DFT results

triclinic TaNbN [P1] by PBE => theoretical band gap 0.00 eV
2H-WTe2 [P63/mmc], sheet, 2 layers by vdW-DF-cx => theoretical band gap 1.02 eV; vs measured: WTe2 (1T'): band gap 0.06 eV (monolayer, film, epitaxial, approximate, spin-orbit gap, STS and ARPES)